DFT results

r²SCAN predicts that Al<sub>2</sub>Cr<sub>3</sub>MoC<sub>2</sub> [No. 156] has a density of states within about 0.2 eV of the Fermi level of 0.678 states/eV per atom, a shear modulus (Hill average) of 143.0 GPa, a Young's modulus (Hill average) of 348.1 GPa, an elastic constant C11 of 391.2 GPa, an elastic constant C12 of 96.74 GPa and an elastic constant C13 of 122.9 GPa. v2-sregTM predicts that VTi<sub>3</sub>Te<sub>6</sub> [No. 148] has a density of states within about 0.2 eV of the Fermi level of 0.582 states/eV per atom, a spin polarisation near the Fermi level of 24.61 % and a largest spin moment on one atom of 2.173 μB. LDA gives TaCu [Pm-3m] a density of states within about 0.2 eV of the Fermi level of 0.499 states/eV per atom. vdW-DF3-opt1 gives InLaH<sub>6</sub> [No. 166] a density of states within about 0.2 eV of the Fermi level of 0.138 states/eV per atom. GGA-PBEsol gives Lu2TeS [P63/mmc] a density of states within about 0.2 eV of the Fermi level of 0.225 states/eV per atom, a shear modulus (Hill average) of 50.15 GPa, a Young's modulus (Hill average) of 127.0 GPa, an energy relative to the R-3m structure of -55.41 meV/atom, a Poisson's ratio (Hill average) of 0.266 and a longitudinal speed of sound in a polycrystal of 4.049 km/s. GGA-PBEsol gives PtIrBaO<sub>6</sub> [No. 149] a density of states within about 0.2 eV of the Fermi level of 0.713 states/eV per atom, a spin polarisation near the Fermi level of 9.39 % and a largest spin moment on one atom of 0.671 μB. SCAN predicts that ZnAuLaAs<sub>2</sub> [No. 156] has a density of states within about 0.2 eV of the Fermi level of 0.056 states/eV per atom. r²SCAN gives Ti4O5 [I4/m] (+2% uniaxial strain along [001]) a density of states within about 0.2 eV of the Fermi level of 0.401 states/eV per atom, an energy relative to the unstrained cell of 5.295 meV/atom and a uniaxial stress, positive in tension of 8.359 GPa. HSE predicts that MnRhSr<sub>2</sub>N [No. 123] has a density of states within about 0.2 eV of the Fermi level of 0.327 states/eV per atom, a spin polarisation near the Fermi level of -12.89 % and a largest spin moment on one atom of 4.468 μB. r2SCAN+rVV10 gives uranium trisilicide [No. 221] a density of states within about 0.2 eV of the Fermi level of 0.674 states/eV per atom and a mean Fermi velocity of 4.702 10⁵ m/s. r²SCAN predicts that PdIr<sub>3</sub>Sc<sub>2</sub>Si<sub>4</sub> [No. 115] has a density of states within about 0.2 eV of the Fermi level of 0.373 states/eV per atom, a shear modulus (Hill average) of 57.01 GPa, a Young's modulus (Hill average) of 155.3 GPa, an elastic constant C11 of 243.1 GPa, an elastic constant C12 of 137.3 GPa and an elastic constant C13 of 162.8 GPa. r²SCAN predicts that ZrHf4Co [P4/mmm] (+2.4% uniaxial strain along [001]) has a density of states within about 0.2 eV of the Fermi level of 1.057 states/eV per atom, an energy relative to the unstrained cell of 2.293 meV/atom and a uniaxial stress, positive in tension of 1.694 GPa. r2SCAN+SOC gives 211 MAX phase AlNb<sub>2</sub>C a density of states within about 0.2 eV of the Fermi level of 0.371 states/eV per atom. GGA-PBEsol predicts that TiPdNiGa [F-43m] has a density of states within about 0.2 eV of the Fermi level of 0.831 states/eV per atom, a mean Fermi velocity of 2.805 10⁵ m/s, a shear modulus (Hill average) of 30.34 GPa, a Young's modulus (Hill average) of 86.18 GPa, an elastic constant C11 of 188.2 GPa and an elastic constant C12 of 175.4 GPa. r²SCAN gives TlNiSe [No. 12] (using the PtTlSe cell parameters) a density of states within about 0.2 eV of the Fermi level of 0.308 states/eV per atom. HSE06+D3(BJ) predicts that Sb<sub>2</sub>Ga<sub>2</sub>Se<sub>3</sub>Te<sub>3</sub> [No. 10] (applied [010]–[100] shear of +3.6%) has a density of states within about 0.2 eV of the Fermi level of 0.283 states/eV per atom. GGA-PBEsol predicts that tetragonal RuTa (+1.5% strain along [001], no Poisson relaxation) has a density of states within about 0.2 eV of the Fermi level of 1.007 states/eV per atom, a mean Fermi velocity of 4.948 10⁵ m/s, an energy relative to the unstrained cell of 3.668 meV/atom and a uniaxial stress, positive in tension of 5.541 GPa. r2SCAN+rVV10 gives Bi<sub>3</sub>PtNi [No. 11] (ε_[001] = -1.5%, uniaxial) a density of states within about 0.2 eV of the Fermi level of 0.513 states/eV per atom. HISS predicts that Zn<sub>4</sub>Ag<sub>3</sub>CuLi [No. 44] (under biaxial strain of +1% in the (010) plane) has a density of states within about 0.2 eV of the Fermi level of 0.216 states/eV per atom, an energy relative to the unstrained cell of 1.521 meV/atom and a mean in-plane stress, positive in tension of 1.664 GPa. OFR2 gives TaBaO<sub>3</sub> [No. 221] (using the BaPuO<sub>3</sub> cell parameters) a density of states within about 0.2 eV of the Fermi level of 0.316 states/eV per atom. WC predicts that NiNb<sub>5</sub> [No. 65] (ε_[001] = +2%, uniaxial) has a density of states within about 0.2 eV of the Fermi level of 1.032 states/eV per atom. r²SCAN gives RuCuCe<sub>2</sub>Si<sub>2</sub> [No. 115] (remark: doubtful: the cell isn't fully relaxed) a density of states within about 0.2 eV of the Fermi level of 1.443 states/eV per atom, a spin polarisation near the Fermi level of 66.84 % and a largest spin moment on one atom of 1.001 μB. r²SCAN predicts that Rh7Sn3 [C2/m] (+3% uniaxial strain along [010]) has a density of states within about 0.2 eV of the Fermi level of 0.680 states/eV per atom and a uniaxial stress, positive in tension of 4.235 GPa. mBEEF gives BiUTe [No. 129] a density of states within about 0.2 eV of the Fermi level of 0.885 states/eV per atom, a spin polarisation near the Fermi level of 77.49 % and a largest spin moment on one atom of 2.700 μB.